Simulation summary

DFT-r2SCAN predicts that Zn diffusion by exchange with a vacancy in TiB2 (space group P6/mmm) (occupying the Ti lattice site, associated with a missing Ti atom) has a Bader charge of Zn (in the lowest state) of 0.91 e, a magnetic moment of Zn (in the lowest state) of 0 μB, a relaxation volume (in the lowest state) of -0.5 Å³, a shortest Zn-B distance (in the lowest state) of 2.33 Å and a shortest Zn-Ti distance (in the lowest state) of 3.01 Å.
ωB97M-V/SMD//B3LYP-D4 predicts that the intermediate in the aqueous cleavage of the Si-C bond of Si(OH)3-CH3 (a cluster model of a low-k organosilicate) by F⁻ (6 further explicit waters, etchant at 1 mol/L, associative path; at this point: adduct) has a Si-C Wiberg bond order (bond to the leaving group) of 0.76, an intrinsic atomic orbital charge on the central Si of 1.80 e, an intrinsic atomic orbital charge on the leaving C of -0.92 e and a Si-F Wiberg bond order (new bond) of 0.39.
DFT-HSE06 gives the N–Al complex (N_O–Al_Hf) in ZrHfO4 (space group Pc) (polar orthorhombic phase, Hf and Zr in alternate (001) planes, charge +1, spin 1/2, on the O site with 2 Hf and 1 Zr at a mean 2.11 Å, about C1 symmetry, nucleus: Al with 4 O at 1.81 to 2.00 Å and 1 N at 1.93 Å, part of the defect, 1.93 Å from the atom with the most spin) a quadrupole coupling eQVzz/h of ²⁷Al of -9.78 MHz, a field-gradient asymmetry η of 0.52, a net spin on the atom (in its Voronoi cell) of -0.004 electrons, a net s spin on the atom (in its PAW sphere) of -0.004 electrons and a net p spin on the atom (in its PAW sphere) of -0.004 electrons.
r2SCAN+rVV10 with HSE06 band edges + a hydrogenic model with r2SCAN's band mass gives B in an interstitial position in BiSbTe3 (space group P2/m) (alloy with ordered site occupancies, growth conditions best suited to forming the defect, μ_B − μ_B(elemental) = 0 eV) (remark: an unsure finite-size correction; a lower state may be missing; not checked against measurements) a formation energy with Fermi level at valence band top (charge 0) of 2.47 eV.
DFT-PBEsol gives Zn-Zr co-doped wurtzite AlN with 8.33% Zn and 8.33% Zr on the cation sites ((0001) film with ε_xx = ε_yy = +1% in the film plane, one Al40Zn4Zr4N48 SQS supercell, all dipoles reversed together via the layered hexagonal structure) (remark: not checked against measurements) a switching barrier of 257.3 meV per formula unit, an energy of the reversed state relative to the start, with the dopants left in place of -0.6 meV per formula unit and a spontaneous polarization (half the charge switched along c) of 118.6 μC/cm².
r2SCAN+rVV10//rev-vdW-DF2 predicts that Rh(acac)(CO)2* on Rh(211) with 11.2 H per nm² preadsorbed (1.78 nm² cell, acac: acetylacetonate) (remark: the same calculation in rev-vdW-DF2 missed its lab check on clean surfaces; an adsorbed state may be short-lived; the slab's lower magnetic state isn't used) has a change in adsorption energy from the clean surface (positive if weaker) of 1.02 eV.
harmonic transition-state theory on optB88-vdW//rev-vdW-DF2 predicts that the reaction Ti(N(CH3)2)3(Cp)* → Ti(cyclo[CCHCHCHCH])(N(CH3)2)3* + H* on Si-terminated C54-TiSi2(111) precovered with 4.4 I per nm² (1.82 nm² cell) (remark: the same calculation in rev-vdW-DF2 missed its lab check on clean surfaces' barriers; the layer rearranges into a higher form than its reference, and a lower one may exist; may be too fast, as any rise to the separated fragments isn't counted) has a log10 of the forward rate constant in s⁻¹ (200 °C) of 0.3, a log10 of the forward rate constant in s⁻¹ (300 °C) of 2.1, a log10 of the forward rate constant in s⁻¹ (400 °C) of 3.4 and a log10 of the reaction probability per collision from the gas (300 °C, if the layer doesn't block it) of -9.3.
rev-vdW-DF2 gives the reaction Cu(hfac)(cod)(g) + 1/2 CH3CH2OH(g) → Cu(s) + Hhfac(g) + cod(g) + 1/2 CH3CHO(g) (Hhfac: hexafluoroacetylacetone (enol), cod: 1,5-cyclooctadiene, hfac: hexafluoroacetylacetonate) (remark: this method missed its lab check, putting depositions too far uphill) an electronic reaction energy of 0.42 eV, a reaction free energy with each gas at 1 bar (200 °C) of -0.51 eV, a reaction free energy with each gas at 1 bar (300 °C) of -0.68 eV and a reaction free energy with each gas at 1 bar (400 °C) of -0.85 eV.
RPBE ΔSCF on r2SCAN+rVV10 geometries gives a C atom (in C5H4; bonded to H and 2 C, and to 2 W of the surface; one of 2 alike) of the adsorbed product of the step C5H5* → C5H4* + H* (earlier: Cp is adsorbed alone) on clean W(110) surface (surface coverage 0.88 nm⁻²) (remark: not checked against measurements; the product may have lower forms) a core-level C 1s binding-energy shift (relative to C bonded to H and 2 C in gaseous CpH, C-C 1.35 to 1.46 Å, after adding the adsorbate-free surface's work function) of -0.75 eV.
r2SCAN on r2SCAN+rVV10 geometries predicts that a C atom (in a molecule with no bond to the surface; bonded to 2 H and 2 C; one of 2 alike) of intact adsorbed BuPO3H2 on hydroxylated alpha-phase Al2O3 (0001) with 15.3 × 10¹⁴ bridging OH groups per cm² (surface coverage 0.73 nm⁻²) has a Bader charge of C (ground state) of 0.03 e, a Bader charge of C (with the core hole, counting its charge) of -1.06 e, an adsorbate's gain of Bader electrons with the core hole (which overstates the charge transfer) of 0.06 and a range of the initial-state C 1s shifts over the like atoms (highest less lowest) of 0.08 eV.
RPBE//rev-vdW-DF2 gives the reaction CoH(PF3)4* → CoH(PF3)3* + PF3* on Co/Si-terminated CoSi(100) precovered with 2.6 N(CH3)2 per nm² (1.56 nm² cell) (remark: it may split as it lands; only an estimate, as no saddle converged; the reactant is unbound in this method, so this means little) an activation barrier from the adsorbed reactant of 2.72 eV.
HSE06 on r2SCAN+rVV10 geometries predicts that the antipolar Pbca phase of HfO2 with 6.25% cation-site Sc and 3.12% anion-site H substitution (fully relaxed, single Hf30Sc2O62H2 SQS) (remark: not checked against measurements) has a highest filled level relative to the polar Pca21 phase's (aligned at the anions) of -0.08 eV and a lowest empty level relative to the polar Pca21 phase's (aligned at the anions) of -0.16 eV.
r2SCAN+rVV10 gives monoclinic-phase HfO2 (P21/c) with 6.25% of anion sites occupied by S (Hf32O60S4 supercell, zero stress) a mean static permittivity (at fixed strain) of 19.4, a lowest principal static permittivity (at fixed strain) of 16.6, a middle principal static permittivity (at fixed strain) of 19.9 and a highest principal static permittivity (at fixed strain) of 21.7.
DFT-r2SCAN predicts that an In atom (bonded to 6 O; 2.87 Å from the defect) at interstitial H (charge -1; as a hydroxyl; nearest metals Ga at 2.5 Å, Zn at 2.5 Å, Zn at 2.6 Å, Ga at 2.7 Å and In at 2.9 Å) in amorphous phase of In-Ga-Zn-O with 1:3:2 cation stoichiometry (remark: such values missed their lab check, which had only other elements; a learned potential made the glass; metals trap two of the electrons, and in HSE06 such forms are almost never as stable as charge +1; includes a lasting rearrangement of the glass) has a quadrupole coupling C_Q of ¹¹⁵In of 231 MHz and a field-gradient asymmetry η of 0.23.
r2SCAN-D4//ωB97X-D3(BJ) predicts that the encounter complex in the gas-phase protolytic reaction of Zr(CH3O)2Cl2 with CH3OH yielding Zr(CH3O)3Cl and HCl (multiplicity: singlet) (remark: not checked against measurements) has an enthalpy at 298 K relative to the separated reactants of -67.2 kJ/mol.
PBEsol ΔSCF on r2SCAN+rVV10 geometries gives a surface Hf atom (bonded to 5 O, and to N of the adsorbate; 0.8 Å below the adsorbate-free surface's top heavy atom) beside intact adsorbed N2H4 on bare monoclinic HfO2(001) (coverage 0.95 per nm²) (remark: its lab check passed, but had no case like this; the surface is metastable, as it has a lower form; its calibration, in a metal, may not carry over; less sure for a transition metal in a compound) a core-level Hf 4f7/2 binding energy (from the vacuum level of the adsorbate-free surface, calibrated to one measured line) of 21.91 eV.
PBE0-D3(BJ)/SMD//B3LYP-D4 gives the aqueous cleavage of the Si-O bond of Si(CH2CH2CF3)(OH)2-OSiH3 (a cluster model of a low-k film or a silane's monolayer) by HF2⁻ (with 3 extra explicit water molecules and 1 M etchant, via an associative route) (remark: this method missed its lab check) a Gibbs energy of the reactant complex relative to the separated reactants (25 °C) of 16.7 kJ/mol, a Gibbs energy of the first transition state relative to the separated reactants (Si-F forms, 25 °C) of 62.5 kJ/mol, a Gibbs energy of the intermediate relative to the separated reactants (adduct, 25 °C) of 52.4 kJ/mol, a Gibbs energy of the second transition state relative to the separated reactants (Si-O breaks and H transfer, 25 °C) of 55.8 kJ/mol and a Gibbs energy of the product complex relative to the separated reactants (25 °C) of 11.6 kJ/mol.
DFT-r2SCAN gives cleavage along a (100) plane doped with Si at Ge sites in Ge (space group Fd-3m) (1.55 Si atoms/nm² (1 per 4 primitive surface cells), charge-neutral supercell, cleaved between atomic layers 1.42 Å apart) a traction (at a rigid opening of 0.25 Å) of 15.5 GPa, a traction (at a rigid opening of 0.45 Å) of 23.3 GPa, a traction (at a rigid opening of 0.56 Å) of 24.9 GPa, a traction (at a rigid opening of 0.65 Å) of 24.0 GPa, a traction (at a rigid opening of 0.9 Å) of 22.4 GPa and a traction (at a rigid opening of 1.4 Å) of 13.4 GPa.
r2SCAN ΔSCF gives the O–Be complex (O_P–Be_In) in ZB InP (charge +2, atom: Be with 1 O at 1.50 Å and 2 P at 2.14 Å, part of the defect) (remark: such values missed their lab check, which had only other elements; one k-point can split like atoms by about 0.3 eV; functionals differ on Be's initial-state shifts) an initial-state part of the Be 1s shift (relative to Be on In's site at charge -1) of 0.14 eV and a final-state (screening) part of the Be 1s shift (relative to Be on In's site at charge -1) of 0.79 eV.
DFT-r2SCAN gives Rh substituting for Ga in ZB GaAs (net spin moment: 0 μB for charge +2, 1 μB for charge +1) (remark: one charge would lose its carrier to a band; such energies were too low in their lab check) a vertical emission energy if radiative (electron capture at charge +2) of 0.89 eV and a vertical photoionization energy (hole release from charge +2) of 0.07 eV.
PBE0-D3(BJ)/SMD//B3LYP-D4 gives the aqueous cleavage of the Si-Si bond of SiH(OSiH3)(SiH3)-SiH3 (a cluster model of silicon's native oxide) by water (helped by NH3) (with 3 extra explicit water molecules and 1 M etchant, via an associative route) (remark: this method missed its lab check) a Gibbs energy barrier at 25 °C (largest rise from the reactants or any minimum reached first) of 53.7 kJ/mol and a log10 of the Eyring rate per bond in s⁻¹ (25 °C, 1 mol/L of etchant) of 3.4.
DD-PBE0 on HSE06 geometries predicts that the Mn–Au complex (Mn_i–Au_Si) in Si-I (charge +1, spin 3/2, about C3v symmetry, nucleus: Mn with 9 Si at 2.51 to 2.77 Å and 1 Au at 2.57 Å, part of the defect and with the most spin) (remark: transition-metal guests' couplings missed their lab check; may be spin-contaminated; sensitive to the k-mesh; the orbital term is left out, and may be large) has an isotropic ⁵⁵Mn hyperfine coupling a of -50.1 MHz and an axial ⁵⁵Mn hyperfine coupling b (A∥ = a + 2b) of -6.57 MHz.
PBEsol on HSE06 geometries gives the K–Ga complex (K_i–Ga_Si) in alpha-quartz SiO2 (space group P3221) (charge +1, spin 1/2, about C1 symmetry, nucleus: Si with 4 O at 1.60 to 1.62 Å, 3.53 Å from the atom with the most spin) (remark: HSE06, which gave the structure, may spread the hole too far) a net spin on the atom (in its Voronoi cell) of 0.000 electrons.
HISS predicts that a Si dangling bond (backed by two Si and one Ge) near the interface of HfO2/SiO2 on Si0.75Ge0.25(001) strained to Si (0.4 Å into the Si0.75Ge0.25 from interface 1, the upper (001) face of Si0.75Ge0.25 against SiO2, total charge 0, reaction: Si-H + H′2 → Si-H′ + HH′) (remark: one path at one site in one model; more than one step, with one saddle converged; the same calculation in HSE06 missed its lab check) has a forward barrier of 3.10 eV and a reverse barrier of 2.74 eV.
DFT-HSE06 predicts that the vacancy–Al complex (v_O–Al_Si) in zircon-type HfSiO4 (lowest-energy configuration for each charge state) (remark: not checked against measurements) has a transition level above valence band (+1/0) of 3.96 eV, a pressure coefficient of the transition level's height above the valence band (+1/0) of -11 meV/GPa and a pressure coefficient of the transition level's depth below the conduction band (+1/0) of 36 meV/GPa.
PBEsol on r2SCAN geometries predicts that Re substituting for Al in Al2Cu (space group I4/mcm) (chemical-potential range limited by precipitation of the pure elements or by vacancies forming spontaneously, without other compounds as competing phases) (remark: not checked against measurements) has a solution energy (Cu-rich, Re from bulk Re) of 0.91 eV and a solution energy (Al-rich, Re from bulk Re) of 1.17 eV.
PBEsol ΔSCF on r2SCAN+rVV10 geometries predicts that a C atom (in C2H5; bonded to 3 H and C, and to Zr of the surface) of the adsorbed product of the step ZnEt* → Zn* + Et* (earlier: ZnEt2 dissociates at its bond to Et) on pristine monoclinic ZrO2(-111) (surface coverage 0.75 nm⁻²) (remark: its lab check passed, but had no case like this; the product may have lower forms) has a core-level C 1s binding energy (from the vacuum level of the adsorbate-free surface, calibrated to one measured line) of 289.54 eV.
DFT-HSE06 predicts that P substituting for S in zinc blende ZnS (net spin moment: 1 μB for charge +2, 0 μB for charge +1) (remark: one charge is never the lowest (negative U)) has a transition level above valence band (+2/+1) of 0.04 eV and a transition level below conduction band (+2/+1) of 3.33 eV.
DFT-PBEsol predicts that wurtzite GaN with Mg on 16.7% of the cation sites and Hf on 16.7% of the cation sites ((0001) film at -2% biaxial strain, one quasi-random Ga32Mg8Hf8N48 cell, lowest unconstrained path found for polarization reversal in 48 formula units) (remark: not checked against measurements) has a switching barrier of 81.5 meV per formula unit.
DFT-HSE06 gives Fe substituting for Dy in bixbyite Dy2O3 (Wyckoff 8a site with 6 O neighbours, mean distance 2.28 Å, chemical potentials set to the elemental phases) (remark: a hybrid suits this metal reservoir poorly; the guest's 4f shell is frozen; not checked against measurements) a formation energy with Fermi level at valence band top (charge -1) of 8.79 eV.
HSE06 on r2SCAN geometries predicts that a Zn atom (bonded to 4 O at 1.90 to 2.16 Å) in amorphous gallium-zinc oxide (2:1 Ga:Zn) (undefected host, quenched structure no. 7) (remark: such values missed their lab check; a learned potential made the glass) has a quadrupole coupling C_Q of ⁶⁷Zn of 28.7 MHz.
DFT-r2SCAN gives Fe substituting for La in hexagonal La2O3 (space group P-3m1) (net spin moment: 4 μB for charge -1, 3 μB for charge -2) (remark: it has rearranged away from the named sites; one vibration describes it poorly; the host also self-traps holes; such values missed their lab check) an emission width at 0 K (hole capture at charge -2) of 0.36 eV.